Simulation summary

When monoclinic LiSrBO3 [P21/c] is calculated with DFT-PBE, the calculated least direct gap is 4.64 eV.